V$_{2}$SbS (space group R3m) was studied in DFT (r2SCAN), where its resistivity times mean free path, ρλ (in the basal plane) equals 8.187 10⁻¹⁶ Ω m² and its resistivity times mean free path, ρλ (along c) equals 19.00 10⁻¹⁶ Ω m². Within DFT-PBEsol, HfZn7 (space group Fm-3m) is found to have a Poisson's ratio (Hill average) of 0.361, a longitudinal speed of sound in a polycrystal of 3.900 km/s, a transverse speed of sound in a polycrystal of 1.817 km/s and an elastic Debye temperature of 245.0 K. Ag2HgGeS3Te (space group Cm) (+3% biaxial strain in the (001) plane, other dimensions held) was studied in r2SCAN0 (remark: doubtful), where its calculated smallest direct gap equals 1.704 eV. Hf3TiO8 (space group Immm) was studied in DFT-PBEsol (remark: without LO-TO splitting), where its highest zone-center phonon equals 795 cm-1.